DFT results

## rearranged form of amorphous InGaZnO4 with OH, then modified (OH replaced by Br: 6.9 per nm²), recoil ejection of ZnBr from the surface, kick along the outward normal to the group ZnBr as a whole with ligands that it shared with its neighbours, which has 2 Zn-O, 1 Zn-Br, 1 Br-In and 1 Br-Zn bonds to the surface and whose Zn lies 1.66 Å below the highest atom, 1.16 nm² cell at 0 K, one trajectory after a recoil of 4.775 eV, the departing fragment being the kicked atoms with any ligands that hung on them, less any that have broken away
r²SCAN molecular dynamics results
remark: may be off, as the trajectory didn't conserve energy well; a learned potential made the glass
out-of-plane kinetic energy of the departing fragment at 584.03 fs: 0.47 eV
out-of-plane kinetic energy of the departing fragment at 638.02 fs: 0.65 eV

## monoclinic ZrO2(-111), initially bare, with O replaced by 2 F at 3.0 per nm², recoil ejection of Zr from the surface, kick along the outward normal to the Zr atom, which has 4 Zr-O and 3 Zr-F bonds to the surface and lies 1.76 Å below the highest atom, 1.33 nm² cell at 0 K, one trajectory after a recoil of 20.15 eV, the departing fragment being the kicked atoms with any ligands that hung on them, less any that have broken away
r²SCAN molecular dynamics results
out-of-plane kinetic energy of the departing fragment at 8.31 fs: 18.19 eV
out-of-plane kinetic energy of the departing fragment at 17.41 fs: 14.51 eV
out-of-plane kinetic energy of the departing fragment at 25.9 fs: 11.39 eV
out-of-plane kinetic energy of the departing fragment at 37.77 fs: 7.22 eV
out-of-plane kinetic energy of the departing fragment at 54.16 fs: 3.01 eV
out-of-plane kinetic energy of the departing fragment at 77.91 fs: 1.05 eV

## S-substituted monoclinic HfO2(-111) (6.9 S/nm² on O sites, starting from the bare surface), recoil ejection of Hf from the surface, kick along the outward normal to the Hf atom, which has 5 Hf-S bonds to the surface and lies 1.21 Å below the highest atom, 1.31 nm² cell at 0 K, one trajectory after a recoil of 16.09 eV, the departing fragment being the kicked atoms with any ligands that hung on them, less any that have broken away
r²SCAN molecular dynamics results
out-of-plane kinetic energy of the departing fragment at 109.37 fs: 4.65 eV
out-of-plane kinetic energy of the departing fragment at 133.37 fs: 2.13 eV
out-of-plane kinetic energy of the departing fragment at 232.68 fs: 0.19 eV

## (0001) surface of β-Si3N4 bearing 6.0 Cl and 6.0 NH per nm², recoil ejection of SiCl from the surface, 33.22 eV recoil of SiCl as a whole along the outward surface normal, 3 Si-N bonds to the surface, Si 1.80 Å below the highest atom, 1.50 nm² cell, 0 K, single trajectory, departing fragment = kicked atoms plus any ligands still attached, minus any atoms that broke away
r²SCAN molecular dynamics results
out-of-plane kinetic energy of the departing fragment at 43.42 fs: 14.97 eV
out-of-plane kinetic energy of the departing fragment at 50.99 fs: 13.51 eV
out-of-plane kinetic energy of the departing fragment at 58.83 fs: 12.48 eV
out-of-plane kinetic energy of the departing fragment at 101.38 fs: 1.29 eV
out-of-plane kinetic energy of the departing fragment at 119.38 fs: 1.11 eV

## initially bare α-quartz SiO2(0001), closed by siloxane bridges, then modified (added HCl: 7.0 per nm²), recoil ejection of HCl from the surface, kick along the outward normal to the group HCl as a whole, which has no covalent bonds to the surface and whose Cl is outermost, 1.44 nm² cell at 0 K, one trajectory after a recoil of 0.1972 eV, the departing fragment being the kicked atoms with any ligands that hung on them, less any that have broken away
r²SCAN molecular dynamics results
remark: may be off, as the trajectory didn't conserve energy well
out-of-plane kinetic energy of the departing fragment at 49.3 fs: 0.19 eV
out-of-plane kinetic energy of the departing fragment at 100.3 fs: 0.17 eV
out-of-plane kinetic energy of the departing fragment at 157.3 fs: 0.13 eV
out-of-plane kinetic energy of the departing fragment at 226.3 fs: 0.08 eV
out-of-plane kinetic energy of the departing fragment at 314.8 fs: 0.05 eV
out-of-plane kinetic energy of the departing fragment at 403.3 fs: 0.08 eV